KRbMn2F6 in Fm-3m / PBE (remark: not the ground state) / m_e* 0.49 mₑ